Calculated properties

CaLaNi$_{4}$As$_{4}$ (space group No. 123)
functional: vdW-DF-cx
cell volume per atom: 16.8 A^3/atom

Mo$_{2}$SSe$_{3}$ (space group No. 8)
functional: rev-vdW-DF2
cell volume per atom: 20.6 A^3/atom

CuMg$_{2}$GaTe$_{4}$ (space group No. 121)
functional: vdW-DF-cx
cell volume per atom: 30.7 A^3/atom

MgLa$_{2}$SiO$_{6}$ (space group No. 148)
functional: SevenNet-0 (machine-learned potential)
cell volume per atom: 11.4 A^3/atom